Computed values

Mg at the Σ5 (001) twist grain boundary in fcc Cu, substituting on the most open Cu site, one solute atom per 0.64 nm² by r2SCAN meta-GGA (remark: this method missed its lab check) → segregation energy relative to a substitutional site in bulk Cu (negative = favorable segregation) -0.47 eV